Simulation summary

Crystal; System; Theory; Remark; Result
Si(100)-(2×1), with one Cl on each dimer atom; "etch step (*Ge)SiCl3 → *GeCl + SiCl2(g) (SiCl2 leaving; once the site has reacted with 2 Cl2; Ge in place of two of the site's Si neighbours), 1.18 nm² cell"; r²SCAN+rVV10; includes the strain of a crowded layer; "ZPE correction to Ea -0.03 eV; ZPE(separated products) − ZPE(reactants) -0.07 eV"
amorphous SiO2 with 4.1 OH per nm²; "etch step (*O)2SiCl2 + HF(g) → (*O)SiCl2F + *OH (HF breaking the Si-O back bond; once the site has reacted with 1 HCl), at the Si that starts bonded to O at 1.60, O at 1.61, Cl at 2.02 and Cl at 2.04 Å, whose 1.61 Å bond breaks, 1.45 nm² cell"; r²SCAN+rVV10; "one patch of a glass that a learned potential made; one site of one small amorphous model; the surface is metastable, as it has a lower form"; "vibrational zero-point correction to ΔE‡ with respect to the pre-reaction adsorption complex -0.08 eV; ΔE_ZPE of the transition state vs. separated reactants 0.00 eV; vibrational zero-point correction to ΔE_ads of the unreacted molecule 0.08 eV; zero-point term in the energy of reaction, referenced to the separated reactants 0.09 eV"